Relaxed structures from a DFT study of W on Si's site at the Si core of the Frank partial of vacancy type in SiC (P63mc)

They can include metastable forms and reference structures, such as a clean host or a free molecule. Learned potentials proposed many of the starting structures, and made any amorphous part.

The defect in the dipole's cell (C360Si359W), relaxed in r2SCAN:
720
Lattice="15.9459 -19.0004 0.0069 16.0182 19.0004 0.1043 0 0 12.3107" pbc="T T T"
C 14.189 -6.488 0.048
C 19.447 -6.555 0.055
Si 15.972 -5.93 0.064
C 16.026 -4.06 0.098
C 21.25 -4.009 0.091
C 10.708 -3.706 0.065
Si 17.789 -3.437 0.101
Si 12.546 -3.334 0.099
C 17.869 -1.567 0.136
Si 16.13 -0.934 0.149
Si 21.354 -0.913 0.134
C 8.988 2.868 0.118
C 19.492 3.417 0.139
Si 21.253 3.978 0.13
Si 16.033 4.056 0.143
C 10.687 5.613 0.116
Si 7.116 5.748 0.067
C 21.278 5.845 0.1
C 16.011 5.931 0.117
Si 12.459 6.377 0.116
Si 17.774 6.569 0.109
C 7.123 7.666 0.065
C 12.467 8.259 0.095
C 17.77 8.463 0.088
Si 10.662 8.683 0.084
Si 15.996 9.078 0.089
C 10.668 10.572 0.066
C 12.689 -1.509 0.179
Si 10.979 -0.868 0.231
C 16.119 0.93 0.176
C 21.261 0.91 0.241
Si 19.534 1.545 0.187
Si 14.386 1.551 0.197
C 14.292 3.412 0.156
Si 10.732 3.749 0.152
C 11.04 0.922 0.289
Si 9.221 1.026 0.396
Si 6.356 0.23 1.222
C 4.495 -0.356 1.347
C 7.999 -3.316 1.406
C 2.633 -2.901 1.448
Si 4.461 -2.306 1.42
Si 0.794 0.324 1.433
C 25.279 0.458 1.428
C 16.786 -16.753 1.475
C 18.617 -14.202 1.522
C 13.235 -14.038 1.507
Si 15.03 -13.49 1.517
Si 20.402 -13.522 1.548
C 15.04 -11.571 1.544
C 9.731 -11.1 1.522
Si 13.283 -10.824 1.538
C 7.945 -8.388 1.503
Si 11.51 -8.147 1.54
C 6.166 -5.675 1.478
Si 7.97 -5.224 1.463
Si 27.193 0.528 1.52
C 6.35 2.288 1.48
Si 2.665 2.876 1.472
C 20.397 -11.592 1.574
Si 18.6 -11.001 1.562
C 18.589 -9.1 1.58
C 13.262 -8.93 1.555
C 23.902 -8.68 1.601
Si 16.818 -8.459 1.576
Si 22.044 -8.351 1.594
C 16.832 -6.57 1.601
C 21.957 -6.51 1.608
C 11.516 -6.264 1.556
Si 18.593 -5.94 1.61
W 23.887 -5.888 1.603
Si 13.333 -5.831 1.589
C 18.642 -4.07 1.635
C 13.395 -3.982 1.633
C 23.898 -3.912 1.602
Si 15.178 -3.417 1.643
Si 20.39 -3.406 1.634
Si 9.816 -3.009 1.607
Si 25.538 -2.943 1.597
C 29.119 -2.928 1.578
Si 24.227 -1.087 1.562
C 30.903 -0.304 1.553
C 27.372 2.519 1.577
Si 29.188 3.025 1.585
Si 8.037 3.308 1.631
Si 23.881 3.79 1.586
C 8.027 5.224 1.617
C 23.934 5.642 1.598
C 18.642 5.929 1.65
Si 25.754 5.999 1.609
Si 9.772 6.103 1.644
Si 20.419 6.502 1.638
C 9.786 8 1.627
Si 7.974 8.387 1.605
C 15.123 8.425 1.632
C 20.419 8.388 1.62
Si 23.994 8.72 1.612
Si 13.332 8.945 1.63
Si 18.659 9.075 1.623
C 13.32 10.847 1.609
C 18.644 10.975 1.606
Si 11.515 11.309 1.604
Si 22.204 11.413 1.603
Si 16.864 11.634 1.605
C 11.5 13.225 1.593
C 16.847 13.556 1.587
Si 13.237 14.1 1.587
Si 18.645 14.174 1.579
Si 14.983 16.76 1.564
C 15.274 -1.553 1.687
C 20.487 -1.552 1.667
Si 13.548 -0.913 1.716
Si 18.728 -0.936 1.677
C 13.564 0.929 1.747
C 18.686 0.925 1.72
Si 16.955 1.561 1.712
C 11.678 3.325 1.701
C 16.895 3.438 1.684
C 22.095 3.351 1.671
Si 13.411 3.992 1.69
Si 18.645 4.051 1.676
C 13.371 5.845 1.658
Si 15.128 6.537 1.652
C 9.949 -1.177 1.799
Si 11.826 1.509 1.802
Si 22.18 1.495 1.81
C 8.763 -0.067 2.044
C 7.282 -0.559 2.61
Si 7.182 -2.51 2.901
Si 3.569 0.305 2.921
Si 24.472 1.267 2.927
C 14.046 -16.692 3.015
Si 15.874 -16.099 3.02
Si 8.846 -7.85 3.042
C 8.831 -5.949 3.019
Si 5.316 -4.948 3.009
C 5.348 -3.003 2.969
C 1.724 -0.324 2.961
C 3.589 2.238 3.002
Si 5.405 2.907 3.028
C 15.914 -14.174 3.051
Si 17.71 -13.559 3.065
Si 12.381 -13.299 3.051
C 17.714 -11.639 3.095
C 12.383 -11.384 3.073
Si 15.937 -10.972 3.089
Si 21.251 -10.9 3.128
Si 10.635 -10.571 3.063
C 15.929 -9.075 3.109
C 21.231 -9.017 3.144
C 10.598 -8.678 3.072
Si 14.171 -8.366 3.101
Si 19.451 -8.442 3.132
C 14.189 -6.488 3.126
Si 15.971 -5.93 3.144
Si 10.658 -5.571 3.094
C 10.708 -3.706 3.142
C 26.508 -3.322 3.143
Si 28.179 -2.313 3.118
C 23.158 -1.44 3.119
C 28.078 -0.27 3.074
Si 29.968 0.357 3.092
C 24.704 3.094 3.108
Si 26.544 3.32 3.123
C 5.383 4.874 3.08
C 26.604 5.246 3.145
Si 7.116 5.748 3.142
Si 23.077 6.323 3.145
C 7.123 7.665 3.141
C 23.078 8.201 3.149
C 10.667 10.573 3.145
C 21.305 10.845 3.144
C 15.977 10.982 3.147
Si 14.181 11.556 3.145
Si 19.542 11.585 3.142
C 14.156 13.498 3.13
C 19.532 13.506 3.122
Si 15.939 14.191 3.123
C 15.911 16.119 3.105
Si 17.735 16.752 3.09
Si 24.809 -8.054 3.181
C 19.447 -6.555 3.159
Si 21.185 -5.866 3.173
Si 26.583 -5.231 3.164
C 16.026 -4.06 3.176
C 21.249 -4.009 3.165
Si 17.789 -3.437 3.18
Si 12.546 -3.334 3.176
Si 22.987 -3.33 3.152
C 17.869 -1.567 3.213
Si 16.13 -0.934 3.227
Si 21.354 -0.913 3.208
C 8.987 2.868 3.195
C 14.292 3.412 3.233
C 19.492 3.417 3.217
Si 10.732 3.749 3.227
Si 21.253 3.978 3.207
Si 16.033 4.056 3.22
C 10.686 5.612 3.189
C 21.278 5.845 3.178
C 16.011 5.931 3.194
Si 12.459 6.377 3.193
Si 17.774 6.569 3.186
C 12.467 8.259 3.172
C 17.77 8.463 3.165
Si 10.662 8.683 3.166
Si 21.324 8.952 3.155
Si 15.996 9.078 3.166
C 24.878 -6.152 3.282
C 12.689 -1.509 3.257
Si 10.979 -0.868 3.308
C 16.119 0.93 3.253
C 21.262 0.91 3.319
Si 19.535 1.545 3.264
Si 14.386 1.551 3.274
C 11.04 0.922 3.366
Si 9.221 1.026 3.473
Si 6.356 0.23 4.3
C 4.495 -0.357 4.425
Si 7.97 -5.224 4.54
C 7.999 -3.316 4.484
C 2.633 -2.901 4.526
Si 4.461 -2.306 4.498
Si 0.794 0.324 4.511
C 25.278 0.459 4.504
C 16.786 -16.753 4.553
C 18.617 -14.203 4.6
C 13.234 -14.038 4.585
Si 15.03 -13.49 4.595
Si 20.403 -13.524 4.628
C 15.04 -11.571 4.622
C 9.731 -11.1 4.599
Si 18.6 -11.002 4.642
Si 13.282 -10.824 4.616
C 13.262 -8.93 4.633
C 7.945 -8.388 4.58
Si 11.51 -8.147 4.617
C 11.515 -6.264 4.634
C 6.166 -5.675 4.555
Si 24.223 -1.085 4.639
C 30.903 -0.305 4.631
Si 27.191 0.528 4.599
C 6.35 2.287 4.557
Si 2.664 2.875 4.55
Si 14.983 16.76 4.644
C 20.395 -11.596 4.657
C 18.587 -9.102 4.663
C 23.918 -8.747 4.689
Si 16.818 -8.459 4.657
Si 22.107 -8.311 4.678
C 16.828 -6.57 4.683
C 22.11 -6.441 4.689
Si 18.587 -5.937 4.697
Si 13.333 -5.831 4.667
C 18.641 -4.066 4.714
C 13.394 -3.982 4.711
C 23.84 -3.883 4.69
Si 15.178 -3.416 4.721
Si 20.39 -3.402 4.715
Si 9.817 -3.009 4.685
Si 25.497 -2.959 4.683
C 29.122 -2.929 4.659
C 20.488 -1.547 4.744
C 27.371 2.519 4.655
Si 29.188 3.024 4.663
Si 8.036 3.308 4.708
C 22.095 3.352 4.748
Si 23.88 3.791 4.664
C 8.028 5.223 4.694
C 23.934 5.643 4.675
C 13.371 5.845 4.735
C 18.642 5.93 4.727
Si 25.754 5.999 4.687
Si 9.777 6.099 4.723
Si 15.128 6.536 4.73
Si 20.419 6.502 4.715
C 9.796 7.986 4.705
Si 7.98 8.37 4.688
C 15.125 8.424 4.709
C 20.419 8.388 4.698
Si 23.994 8.72 4.689
Si 13.334 8.943 4.709
Si 18.659 9.074 4.7
C 13.325 10.844 4.688
C 18.645 10.975 4.684
Si 11.522 11.308 4.689
Si 22.204 11.413 4.68
Si 16.864 11.633 4.683
C 11.527 13.224 4.689
C 16.848 13.556 4.665
Si 13.243 14.099 4.674
Si 18.645 14.174 4.656
Si 23.849 -5.692 4.75
C 15.274 -1.553 4.765
Si 13.548 -0.913 4.793
Si 18.728 -0.935 4.754
C 13.564 0.929 4.824
C 18.685 0.926 4.797
Si 16.954 1.562 4.79
C 11.677 3.326 4.778
C 16.894 3.439 4.761
Si 13.41 3.992 4.767
Si 18.644 4.052 4.753
C 9.949 -1.177 4.876
Si 11.826 1.509 4.879
Si 22.179 1.497 4.889
C 8.763 -0.067 5.122
C 7.283 -0.559 5.688
C 5.349 -3.003 6.047
Si 7.182 -2.51 5.978
C 1.724 -0.324 6.039
Si 3.569 0.305 5.998
Si 24.469 1.267 6.004
C 14.045 -16.693 6.093
Si 15.874 -16.1 6.098
C 15.914 -14.174 6.129
Si 17.71 -13.56 6.143
Si 12.381 -13.299 6.128
Si 10.635 -10.571 6.141
C 10.598 -8.678 6.15
Si 8.845 -7.85 6.119
C 8.831 -5.949 6.097
Si 5.316 -4.948 6.086
C 3.588 2.237 6.08
Si 5.404 2.906 6.106
C 17.713 -11.64 6.173
C 12.383 -11.384 6.151
Si 15.937 -10.972 6.167
Si 21.258 -10.889 6.201
C 15.928 -9.076 6.187
C 21.246 -8.999 6.208
Si 14.17 -8.366 6.179
Si 19.463 -8.437 6.204
Si 24.8 -8.037 6.231
C 14.187 -6.488 6.205
C 19.471 -6.549 6.225
C 24.806 -6.168 6.245
Si 15.969 -5.929 6.223
Si 21.221 -5.864 6.234
Si 10.658 -5.571 6.172
Si 26.532 -5.252 6.224
C 21.248 -4.001 6.245
C 10.707 -3.706 6.22
Si 22.982 -3.298 6.226
C 26.495 -3.33 6.215
Si 28.168 -2.321 6.193
C 23.151 -1.414 6.202
C 28.074 -0.271 6.151
Si 29.966 0.355 6.17
C 24.704 3.094 6.186
Si 26.543 3.32 6.201
C 5.383 4.87 6.158
C 26.604 5.247 6.223
Si 7.115 5.744 6.222
Si 23.077 6.323 6.222
C 7.123 7.654 6.221
C 23.078 8.201 6.227
C 17.77 8.462 6.243
Si 10.662 8.684 6.243
Si 21.324 8.952 6.233
Si 15.996 9.078 6.244
C 10.664 10.569 6.222
C 21.306 10.845 6.221
C 15.979 10.982 6.225
Si 14.184 11.555 6.224
Si 19.543 11.585 6.219
C 14.163 13.496 6.21
C 19.533 13.506 6.199
Si 15.942 14.19 6.203
C 15.912 16.118 6.183
Si 17.735 16.752 6.168
C 16.025 -4.059 6.254
Si 17.788 -3.435 6.258
Si 12.546 -3.334 6.254
C 17.869 -1.565 6.291
C 12.689 -1.509 6.335
Si 16.13 -0.933 6.304
Si 21.351 -0.903 6.288
C 16.118 0.931 6.331
Si 19.531 1.549 6.342
C 8.987 2.868 6.273
C 14.292 3.412 6.31
C 19.49 3.42 6.295
Si 10.733 3.747 6.306
Si 21.253 3.979 6.285
Si 16.033 4.056 6.298
C 10.688 5.608 6.269
C 21.278 5.845 6.255
C 16.011 5.931 6.272
Si 12.459 6.377 6.271
Si 17.774 6.569 6.264
C 12.469 8.257 6.25
Si 10.979 -0.867 6.386
C 11.04 0.922 6.444
C 21.256 0.918 6.397
Si 14.386 1.552 6.352
Si 9.221 1.026 6.551
Si 6.356 0.23 7.378
C 4.496 -0.357 7.503
C 16.786 -16.754 7.63
C 6.166 -5.675 7.633
Si 7.97 -5.224 7.618
C 7.999 -3.316 7.562
C 2.634 -2.901 7.604
Si 4.461 -2.306 7.575
Si 0.793 0.323 7.589
C 25.279 0.463 7.583
C 6.35 2.286 7.635
Si 2.665 2.875 7.627
C 18.618 -14.202 7.677
C 13.234 -14.038 7.662
Si 15.029 -13.49 7.672
Si 20.404 -13.522 7.704
C 15.039 -11.572 7.7
C 20.398 -11.59 7.729
C 9.731 -11.1 7.677
Si 18.601 -11 7.717
Si 13.282 -10.824 7.694
C 18.591 -9.099 7.735
C 13.261 -8.931 7.71
Si 16.821 -8.458 7.731
C 7.945 -8.388 7.658
Si 11.509 -8.147 7.695
C 11.514 -6.264 7.711
Si 13.331 -5.831 7.745
C 29.117 -2.932 7.733
Si 24.224 -1.079 7.717
C 30.902 -0.306 7.708
Si 27.191 0.529 7.675
C 27.372 2.52 7.732
Si 29.188 3.025 7.741
Si 23.88 3.791 7.742
C 11.507 13.22 7.748
C 16.852 13.555 7.742
Si 13.231 14.095 7.742
Si 18.647 14.174 7.734
Si 14.98 16.758 7.719
C 23.921 -8.749 7.757
Si 22.113 -8.307 7.75
C 16.835 -6.569 7.756
C 22.113 -6.438 7.763
Si 18.598 -5.936 7.765
Si 23.858 -5.699 7.758
C 18.64 -4.065 7.79
C 13.394 -3.981 7.789
C 23.839 -3.883 7.757
Si 15.178 -3.416 7.798
Si 20.389 -3.4 7.79
Si 9.817 -3.009 7.762
Si 25.492 -2.959 7.753
C 15.274 -1.552 7.842
C 20.486 -1.545 7.822
Si 18.728 -0.933 7.832
Si 8.037 3.307 7.786
C 16.893 3.439 7.839
C 22.094 3.354 7.827
Si 13.41 3.991 7.845
Si 18.643 4.053 7.831
C 8.029 5.22 7.772
C 23.934 5.643 7.753
C 13.372 5.844 7.814
C 18.642 5.93 7.805
Si 25.754 5.999 7.765
Si 9.777 6.098 7.8
Si 15.128 6.536 7.808
Si 20.419 6.502 7.793
C 9.796 7.985 7.783
Si 7.98 8.372 7.761
C 15.125 8.424 7.787
C 20.42 8.388 7.775
Si 23.994 8.72 7.767
Si 13.333 8.943 7.785
Si 18.66 9.074 7.778
C 13.323 10.844 7.765
C 18.646 10.974 7.762
Si 11.518 11.306 7.759
Si 22.204 11.413 7.758
Si 16.866 11.633 7.76
Si 13.548 -0.913 7.871
C 13.564 0.929 7.902
C 18.684 0.928 7.875
Si 16.953 1.562 7.868
C 11.678 3.325 7.856
C 9.949 -1.177 7.954
Si 11.826 1.509 7.957
Si 22.178 1.499 7.966
C 8.763 -0.067 8.2
C 7.283 -0.559 8.765
C 5.349 -3.003 9.125
Si 7.182 -2.51 9.056
C 1.724 -0.324 9.116
Si 3.569 0.305 9.076
Si 24.469 1.268 9.081
C 14.045 -16.692 9.17
Si 15.874 -16.1 9.175
C 15.914 -14.174 9.206
Si 17.71 -13.56 9.219
Si 12.381 -13.299 9.206
C 17.713 -11.64 9.248
C 12.383 -11.384 9.229
Si 15.937 -10.972 9.243
Si 10.635 -10.571 9.219
C 10.598 -8.678 9.228
Si 8.845 -7.85 9.197
C 8.831 -5.949 9.175
Si 10.658 -5.571 9.25
Si 5.316 -4.948 9.165
C 28.075 -0.271 9.228
Si 29.966 0.356 9.247
C 3.588 2.237 9.157
Si 5.404 2.906 9.182
C 5.383 4.87 9.235
Si 17.735 16.752 9.245
Si 21.259 -10.889 9.275
C 15.928 -9.076 9.262
C 21.246 -8.999 9.282
Si 14.17 -8.366 9.255
Si 19.463 -8.437 9.278
Si 24.8 -8.037 9.286
C 14.187 -6.488 9.28
C 19.471 -6.549 9.299
C 24.806 -6.168 9.269
Si 15.97 -5.929 9.295
Si 21.221 -5.864 9.298
Si 26.532 -5.252 9.286
C 16.026 -4.059 9.331
C 21.248 -4.001 9.321
C 10.707 -3.706 9.298
Si 17.788 -3.435 9.334
Si 12.546 -3.334 9.332
Si 22.982 -3.298 9.289
C 26.495 -3.329 9.287
Si 28.168 -2.321 9.267
C 23.151 -1.413 9.279
C 24.704 3.094 9.264
Si 26.544 3.32 9.278
C 26.604 5.247 9.301
C 10.688 5.608 9.347
Si 7.115 5.744 9.298
C 21.277 5.845 9.334
Si 23.077 6.323 9.3
Si 12.459 6.377 9.348
Si 17.774 6.569 9.342
C 7.123 7.654 9.296
C 23.078 8.201 9.305
C 12.469 8.257 9.328
C 17.77 8.462 9.321
Si 10.662 8.684 9.318
Si 21.324 8.952 9.311
Si 15.996 9.078 9.322
C 10.664 10.569 9.299
C 21.306 10.845 9.299
C 15.98 10.982 9.303
Si 14.184 11.555 9.298
Si 19.543 11.585 9.297
C 14.163 13.496 9.279
C 19.533 13.506 9.277
Si 15.942 14.19 9.276
C 15.912 16.118 9.258
C 17.869 -1.565 9.369
C 12.689 -1.509 9.412
Si 16.13 -0.933 9.382
Si 21.35 -0.903 9.365
C 16.118 0.931 9.409
Si 19.531 1.549 9.419
Si 14.386 1.552 9.43
C 8.987 2.868 9.352
C 14.292 3.412 9.389
C 19.49 3.42 9.372
Si 10.733 3.747 9.384
Si 21.253 3.979 9.363
Si 16.033 4.056 9.376
C 16.011 5.931 9.35
Si 10.979 -0.867 9.464
C 11.04 0.922 9.522
C 21.256 0.918 9.474
Si 9.221 1.026 9.629
Si 6.356 0.23 10.456
C 7.999 -3.316 10.639
C 4.495 -0.357 10.58
C 16.786 -16.753 10.708
C 13.235 -14.038 10.74
Si 15.03 -13.49 10.75
C 7.945 -8.388 10.736
C 6.166 -5.675 10.711
Si 7.97 -5.224 10.696
C 2.633 -2.901 10.681
Si 4.461 -2.306 10.653
Si 0.794 0.324 10.666
C 25.279 0.459 10.661
C 6.35 2.287 10.713
Si 2.664 2.876 10.705
C 18.617 -14.202 10.754
Si 20.403 -13.524 10.779
C 15.04 -11.571 10.777
C 20.395 -11.595 10.802
C 9.731 -11.1 10.755
Si 18.6 -11.002 10.792
Si 13.282 -10.824 10.771
C 18.587 -9.102 10.808
C 13.262 -8.93 10.788
C 23.919 -8.747 10.824
Si 16.818 -8.459 10.806
Si 22.107 -8.311 10.823
Si 11.51 -8.147 10.772
C 16.829 -6.57 10.829
C 22.11 -6.441 10.838
C 11.515 -6.264 10.789
Si 18.587 -5.936 10.833
Si 13.333 -5.831 10.822
Si 23.85 -5.691 10.766
C 23.841 -3.883 10.824
Si 9.816 -3.009 10.84
Si 25.497 -2.959 10.823
C 29.122 -2.929 10.807
Si 24.223 -1.084 10.794
C 30.903 -0.305 10.785
Si 27.192 0.529 10.752
C 27.371 2.519 10.81
Si 29.188 3.025 10.818
Si 23.88 3.79 10.819
C 23.934 5.642 10.831
Si 25.754 5.999 10.842
Si 7.98 8.37 10.833
Si 23.994 8.72 10.845
C 13.325 10.843 10.841
C 18.645 10.975 10.84
Si 11.523 11.308 10.829
Si 22.204 11.413 10.836
Si 16.864 11.633 10.838
C 11.527 13.224 10.808
C 16.848 13.556 10.82
Si 13.243 14.099 10.81
Si 18.645 14.174 10.812
Si 14.983 16.76 10.795
C 18.641 -4.066 10.867
C 13.394 -3.982 10.866
Si 15.178 -3.416 10.876
Si 20.39 -3.401 10.865
C 15.274 -1.553 10.92
C 20.488 -1.547 10.901
Si 13.548 -0.913 10.949
Si 18.728 -0.935 10.911
Si 16.954 1.562 10.946
Si 8.037 3.308 10.865
C 11.677 3.326 10.935
C 16.894 3.439 10.917
C 22.095 3.352 10.904
Si 13.41 3.992 10.923
Si 18.644 4.052 10.909
C 8.028 5.223 10.851
C 13.371 5.845 10.892
C 18.642 5.93 10.883
Si 9.777 6.099 10.877
Si 15.128 6.536 10.886
Si 20.419 6.502 10.871
C 9.796 7.986 10.86
C 15.125 8.424 10.865
C 20.419 8.388 10.853
Si 13.334 8.943 10.861
Si 18.659 9.074 10.856
C 9.949 -1.177 11.032
C 13.564 0.929 10.98
C 18.685 0.926 10.953
Si 11.826 1.51 11.035
Si 22.178 1.496 11.042
C 8.763 -0.067 11.277
C 7.282 -0.559 11.843
Si 7.182 -2.51 12.134
C 14.046 -16.692 12.248
C 24.878 -6.154 12.232
Si 5.316 -4.948 12.242
C 5.348 -3.003 12.202
C 1.724 -0.324 12.194
Si 3.569 0.305 12.153
Si 24.472 1.266 12.159
C 3.589 2.238 12.235
Si 15.874 -16.099 12.253
C 15.914 -14.174 12.284
Si 17.71 -13.559 12.297
Si 12.381 -13.299 12.283
C 17.714 -11.639 12.326
C 12.383 -11.384 12.306
Si 15.937 -10.972 12.321
Si 21.251 -10.899 12.347
Si 10.635 -10.571 12.296
C 15.929 -9.075 12.34
C 21.231 -9.016 12.346
C 10.598 -8.678 12.305
Si 14.171 -8.366 12.333
Si 24.81 -8.053 12.336
Si 8.846 -7.85 12.275
C 8.831 -5.949 12.253
Si 10.658 -5.571 12.327
Si 26.582 -5.231 12.345
Si 28.179 -2.313 12.342
C 28.078 -0.27 12.305
Si 29.968 0.357 12.324
Si 5.405 2.907 12.26
C 24.704 3.093 12.342
C 5.383 4.874 12.313
C 15.911 16.119 12.337
Si 17.735 16.752 12.323
Si 19.451 -8.442 12.351
Si 21.186 -5.866 12.359
Si 22.988 -3.33 12.363
C 26.508 -3.322 12.358
C 23.157 -1.44 12.364
Si 26.544 3.32 12.356
C 26.604 5.246 12.378
Si 23.077 6.323 12.378
C 23.078 8.201 12.382
Si 21.324 8.952 12.389
C 21.305 10.845 12.377
C 15.977 10.982 12.381
Si 14.181 11.556 12.377
Si 19.542 11.585 12.375
C 14.156 13.498 12.36
C 19.532 13.506 12.355
Si 15.94 14.191 12.356
